Computed values

[r²SCAN+U] lithium nickel oxide (I4_1/amd, no. 141): net magnetization = 0.00 μB per atom
[r²SCAN] CaRu4B4 (P4_2/n, no. 86): net magnetization = 0.00 μB per atom
[r²SCAN+U] Mn2CrCl6 (P4_2/mnm, no. 136): net magnetization = 0.00 μB per atom
[r²SCAN] V3C2 (Cmcm, no. 63): net magnetization = 0.00 μB per atom
[r²SCAN+rVV10] NO3I (P-1, no. 2): net magnetization = 0.00 μB per atom
[r²SCAN+rVV10] Ba3P14 (Pm): net magnetization = 0.00 μB per atom
[r²SCANh] KAsTeO6 (P312, no. 149): net magnetization = 0.00 μB per atom
[r²SCAN] ScIO5 (P-1, no. 2): net magnetization = 0.00 μB per atom
[r²SCAN+U] CuFeF6 (R-3, no. 148): net magnetization = 0.38 μB per atom
[r²SCAN] GdMg4Pd4Ag (P4/m, no. 83): net magnetization = 0.00 μB per atom
[GGA-PBEsol] MgNiSi2 (Cmcm, no. 63): net magnetization = 0.00 μB per atom
[r²SCAN] CuNi2Cl7 (P-3, no. 147): net magnetization = 0.20 μB per atom
[HSE06] wurtzite gallium phosphide: net magnetization = 0.00 μB per atom
[r²SCAN] Li4Pd2SnSi (P-4m2, no. 115): net magnetization = 0.00 μB per atom
[r²SCAN] BiAlO3 (Pbcm, no. 57): net magnetization = 0.00 μB per atom
[r²SCAN+rVV10] Cs6Ti2S9 (Pm): net magnetization = 0.00 μB per atom
[r²SCAN+rVV10] Rb2PoI6 (I4/m, no. 87): net magnetization = 0.00 μB per atom
[r²SCAN] Ca2Zn3SiP2 (P6_3/mmc, no. 194): net magnetization = 0.00 μB per atom
[r²SCAN] Cu2GeO4 (P2/m): net magnetization = 0.00 μB per atom
[r²SCANh] La4N2Te3 (C2/m, no. 12): net magnetization = 0.00 μB per atom
[r²SCAN+U] LaNiO3 (Pnma, no. 62): net magnetization = 0.20 μB per atom
[GGA-PBE] K2Au (I4/mmm): net magnetization = 0.00 μB per atom
[r²SCAN+U] Cs2NaVF6 (R-3m, no. 166) (remark: the magnetic order is undecided): net magnetization = 0.20 μB per atom
[r²SCAN] LiPrO2 (I4/mcm, no. 140) (remark: 4f moments left out): net magnetization = 0.00 μB per atom
[GGA-PBEsol] LiCuGe (Cmcm): net magnetization = 0.00 μB per atom
[r²SCAN+D3] PH2Cl3 (P1, no. 1): net magnetization = 0.00 μB per atom
[r²SCAN+rVV10] Cs2BaI4 (I-42d, no. 122): net magnetization = 0.00 μB per atom
[r²SCAN] Li3NbSe4 (P-43m): net magnetization = 0.00 μB per atom
[HSE06] CaY2HfO6 (Cm, no. 8): net magnetization = 0.00 μB per atom
[r²SCAN] ScIrGa2 (Cmcm, no. 63): net magnetization = 0.00 μB per atom
[GGA-PBE] SrRu2Ge2 (I4/mmm, no. 139): net magnetization = 0.00 μB per atom
[r²SCAN+rVV10] BiCuSe2 (R-3m, no. 166): net magnetization = 0.00 μB per atom